DFT results

crystal, case, theory, remark, result
H-passivated Si(100)-2×1 surface made up of H–Si–Si–H dimers, "band of the O-C stretch of CH3 bonded to O (mixed with the skeletal bend at Si bonded to C, two O and Si; 3 modes per cell) at the reacting site after the step Si-H* + Si(nPr)(OMe)3 → Si-Si(nPr)(OMe)2* + MeOH, cell covering 1.2 square nanometres", r2SCAN+rVV10, the product may have lower forms, harmonic wavenumber of the lowest mode in the band 1077 1/cm; ω_harm (highest mode of the band) 1104 1/cm; harmonic IR band position for out-of-plane polarization 1078 1/cm; harmonic vibrational wavenumber for polarisation in the surface plane 1087 1/cm
amorphous SiO2 with 4.1 OH/nm², "band of the antisymmetric C-H stretch of CH3 bonded to Si (6 modes per cell) at the reacting site after the step O-H* + SiMe3Cl → O-SiMe3* + HCl, cell covering 1.5 square nanometres", r2SCAN+rVV10, "such values missed their lab check in r2SCAN+rVV10; one small patch, and a learned potential made the glass; the product may have lower forms", harmonic wavenumber of the lowest mode in the band 3078 1/cm; ω_harm (highest mode of the band) 3105 1/cm